Within ωB97M-V//ωB97X-D3(BJ), the gas-phase dissociation GeMe(OMe)3⁺ → GeMe(OMe)2 + OCH3⁺ (rearranged) (remark: not checked against measurements) is found to have a dissociation energy at 0 K of 1.87 eV.

Within ωB97M-V//ωB97X-D3(BJ), the gas-phase dissociation Rh(NH2)(chd)⁺ → Rh(NH2) + chd⁺ (chd: 1,3-cyclohexadiene) (remark: not checked against measurements) is found to have a dissociation energy at 0 K of 3.55 eV.